## LaNb2Al4 in I4/mmm
HSE06 results
density of states within about 0.4 eV of the Fermi level: 0.561 states/eV per atom

## SnZn4La2Ge3 in P-4m2, No. 115
HISS results
density of states within about 0.4 eV of the Fermi level: 0.295 states/eV per atom

## AlTa3C2 MAX phase, Pt on the Al site, 1/8 substitution
PBEsol results
density of states within about 0.4 eV of the Fermi level: 0.334 states/eV per atom

## Ti2Ir in I4/mmm, neutral Ti vacancy, 27-atom cell
MS-PBEl results
density of states within about 0.4 eV of the Fermi level: 0.794 states/eV per atom